H2 on Al/Rh-terminated RhAl(110) in the presence of preadsorbed hydrogen (13.8 × 10¹⁴ atoms/cm²), A = 1.01 nm²; rev-vdW-DF2 (remark: this method missed its lab check on clean surfaces); adsorption energy (negative if bound) -0.06 eV
baddeleyite (ZrO2), manganese dopant on a zirconium site (Mn_Zr), charge +1, spin 2, about C1 symmetry, nucleus: O with 1 Mn at 2.05 Å and 2 Zr at 2.36 to 2.37 Å, 2.05 Å from the atom with the most spin; hybrid DFT (HSE06); principal ¹⁷O hyperfine value (smallest in size) 18.7 MHz; principal ¹⁷O hyperfine value (middle in size) 20.5 MHz; principal ¹⁷O hyperfine value (largest in size) -77.0 MHz; core-polarization part of the isotropic ¹⁷O hyperfine coupling 26.9 MHz
geminal-silanol-terminated α-quartz SiO2(0001) (9.7 OH nm⁻²), etch step (*O)SiF3 + FNO(g) → *ONO + SiF4(g) (FNO breaking the last Si-O back bond; once the site has reacted with 1 HF), in-plane cell area of 1.44 nm²; r²SCAN+rVV10; zero-point correction to the activation barrier (from an intermediate) -0.01 eV; zero-point correction to the transition-state energy (relative to the separated reactants) 0.05 eV; zero-point correction to the adsorption energy before reaction 0.03 eV; zero-point correction to the reaction energy (from the separated reactants to the separated products) 0.01 eV
amorphous ZrO2 on amorphous Al2O3, O atom (bonded to 3 Zr at 2.02 to 2.21 Å; 2.3 Å from the defect's centre; 0.7 Å into the amorphous ZrO2 from the interface) at an O vacancy (charge 0; 1.8 Å into the amorphous ZrO2 from the interface) in a stack; PBEsol ΔSCF on HSE06 geometries (remark: atoms' shifts narrowly missed their lab check; one small model of the interface); core-level O 1s binding-energy shift (relative to the same atom without the defect) 0.09 eV; initial-state part of the O 1s shift (relative to the same atom without the defect) 0.22 eV; final-state (screening) part of the O 1s shift (relative to the same atom without the defect) -0.13 eV
Ga vacancy near the Al2O3/In0.5Ga0.5As(001) (As-terminated) interface, In0.5Ga0.5As side of interface 2, 5.4 Å in, lower (001) face of In0.5Ga0.5As with As termination against Al2O3, 4 As first neighbours; hybrid DFT (HSE06) (remark: one site in one model; the defect moves or rebonds away from this site); net spin moment (charge state -1) 0.00 μB; shortest distance across the vacancy, As-As (charge state -1) 2.47 Å
hydroxylated (0001) surface of wurtzite ZnO with 5.6 bridging OH groups per nm², O atom (in C2H6InO; bonded to H and In, and to Zn of the surface) of the adsorbed product of the step O-InEt2* + H2O → O-InEt(OH)* + C2H6 (earlier: InEt3 binds at O-H and loses Et as C2H6), surface concentration Γ = 0.92 nm⁻²; r²SCAN ΔSCF on r²SCAN+rVV10 geometries (remark: its lab check passed, but had no case like this; the slab has an unscreened polarization field; the product may have lower forms); final-state (screening) part of the O 1s shift (relative to the substrate's own line) 1.01 eV
short-circuited TaN(111)/HfO2(001)/TaN(111) capacitor with a polar Pca2_1 film and Ta-terminated electrodes, 8 cation layers, rock-salt TaN strained to match the film, abrupt interfaces, single domain, polarization referenced to cubic fluorite; TASK on r²SCAN+rVV10 geometries (remark: the same calculation in r2SCAN+rVV10 missed its lab check; an electrode reconstructed; includes any change in the interface's bonding); change in the electron barrier on polarization switching (pointing away from the electrode minus toward it) -0.92 eV
transition state on the gas-phase abstraction pathway from RhH(CO)4 + F to Rh(CO)4 + HF, on the doublet potential energy surface; ωB97X-D3(BJ); Rh-H distance (breaking bond) 1.58 Å; Rh-H Mayer bond order (breaking bond) 0.68; F-H distance (forming bond) 1.60 Å; F-H Mayer bond order (forming bond) 0.14